At the r2SCAN level, Se on O's site in monoclinic ZrO2 (P21/c) (on the O site with 4 Zr neighbours at a mean 2.21 Å, net spin 0 μB at charge +6 and 1 μB at charge +5, in a metastable form at charge +6) (remark: it has rearranged away from the named sites; one charge is never the lowest (negative U); an unsure charge correction) shows a mass-weighted structural difference ΔQ = (Σ m_i ΔR_i²)^½ between charge states +6 and +5 of 8.48 amu^½ Å and a maximum atomic displacement between charge states +6 and +5 of 0.70 Å.
At the HISS level, Y on Al's site next to a vacancy of O in alpha-Al2O3 (R-3c) (net spin 0 μB at charge +2 and 1 μB at charge +1, in a metastable form at charge +2) shows a mass-weighted structural difference ΔQ = (Σ m_i ΔR_i²)^½ between charge states +2 and +1 of 1.66 amu^½ Å and a maximum atomic displacement between charge states +2 and +1 of 0.19 Å.
According to r2SCAN, the nitrogen interstitial in 3C-silicon carbide (net spin 1 μB at charge +2 and 0 μB at charge +1) (remark: the spin is unsure; a lower electronic state was found) has a mass-weighted structural difference ΔQ = (Σ m_i ΔR_i²)^½ between charge states +2 and +1 of 0.93 amu^½ Å and a maximum atomic displacement between charge states +2 and +1 of 0.08 Å.
According to DD-r²SCAN, a scandium-on-hafnium substitution in ordered Hf0.5Zr0.5O2 (Pc, monoclinic) (net spin 1 μB at charge 0 and 0 μB at charge -1) (remark: the same atoms are lower as another defect) has a mass-weighted structural difference ΔQ = (Σ m_i ΔR_i²)^½ between charge states 0 and -1 of 2.81 amu^½ Å and a maximum atomic displacement between charge states 0 and -1 of 0.17 Å.